Simulation summary

Zr5Sb3O (P63/mcm)
functional: PBEsol
ΔHf: -1.2 eV atom⁻¹